Simulation summary

Within harmonic transition-state theory on r²SCAN+rVV10//rev-vdW-DF2, the dissociation of adsorbed cyclo[C(CH₂CH₃)(SiH)CHCHCHCH] into adsorbed EtCp and SiH on the Ni-terminated δ-Ni₂Si(100) surface (lattice parameters b < a < c) (remark: the same calculation in rev-vdW-DF2 missed its lab check on barriers) is found to have a log10(k_1/s⁻¹), forward step, T = 200 °C of 5.6, a log10(k_1/s⁻¹), forward step, T = 300 °C of 7.0, a log10(k_1/s⁻¹), forward step, T = 400 °C of 8.0 and a log10(k_rev/s⁻¹) at 300 °C, per site at unit coverages of 5.2.

Within PBEsol + transition-state theory with r²SCAN vibrations, Al on Pt's site paired with one Pt vacancy in Pt2Al3 (P-3m1) (remark: the same calculation in r2SCAN missed its lab check on diffusion in compounds; a lower path may exist) is found to have a base-10 logarithm of the c-axis defect diffusivity in cm²/s at 300 °C of -29.8.

Within ωB97X-D3(BJ), gaseous Sn(OH)(OiPr) (name: hydroxo(isopropoxo)tin) is found to have a q_Hirshfeld(Sn) of 0.50 e, a Hirshfeld charge on the OH ligand of -0.25 e and a Hirshfeld charge q(OiPr) of -0.25 e.

Within DD-PBE0, missing oxygen atom in the amorphous InGaZnO₄ network (sample-averaged, E_F = CBM, ½O₂ reference) (remark: a learned potential made the glass; not checked against measurements) is found to have a sum of the lowest formation energy and the long-range migration barrier, charge +2 of 4.39 eV.

Within r²SCAN-D4//ωB97X-D3(BJ), the electron-induced heterolytic cleavage HfI₃ → HfI₂⁺ + I⁻ in the gas phase (remark: not checked against measurements) is found to have a thermochemical threshold at 0 K of 7.96 eV.

B4 Al₀.₈₃Sc₀.₁₇N with 2.08% cation deficiency and 2.08% nitrogen deficiency in the form of charge-compensating vacancies (single-domain, fully relaxed Al₃₉Sc₈N₄₇ supercell, one special quasi-random structure) was studied in r²SCAN, where its piezoelectric stress coefficient e33 equals 1.99 C/m², its piezoelectric stress coefficient e31 equals -0.59 C/m², its piezoelectric stress coefficient e15 equals -0.26 C/m² and its e31,f equals -1.47 C/m².

Within HSE06 ΔSCF on r²SCAN+rVV10 geometries, a surface Si atom (bonded to 2 Si, and to 2 F of the adsorbate; 0.6 Å above the adsorbate-free surface's top heavy atom) beside reacted F2 (split into 2 × F (on Si)) on H/Si(111) (1 ML, one H on each top Si) (coverage 0.87 × 10¹⁴ cm⁻²) (remark: other products may be lower) is found to have a Si 2p3/2 binding energy (referenced to the vacuum level of the adsorbate-free surface, calibrated to one measured line) of 106.22 eV and a Si 2p3/2 binding energy shift relative to the substrate peak of 2.16 eV.

Within HISS, F interstitial in amorphous Ga-Zn-O (Ga:Zn = 1:5) (site where it relaxes to a fluoride ion in charge state -1, F coordinated to two Zn atoms at 1.98 and 2.08 Å, E_F at the CBM, relative to ½F₂) (remark: a learned potential made the glass; not checked against measurements; one site in one model) is found to have a formation energy in charge state -1 of -3.85 eV.